amorphous InGaZnO4 of low density (4.75 g/cm³), In atom (bonded to 5 O at 2.08 to 2.23 Å), defect-free, quenched sample 5 / HSE06 on r2SCAN geometries (remark: such values missed their lab check, which had only other elements; a learned potential made the glass) / quadrupole coupling C_Q of ¹¹⁵In 349 MHz